missing O atom with Cl added, near the boundary of amorphous SiO2 on amorphous InGaZnO4, 1.3 angstroms inside the InGaZnO4 (amorphous) from interface 1
functional: HISS
remark: one site in one model; not checked against measurements
Cl binding energy at fixed charge state q = +1 (free-atom reference, positive = bound): 4.13 eV
energy released on binding a free Cl atom, with the Fermi level at the conduction-band minimum of amorphous InGaZnO4: 3.25 eV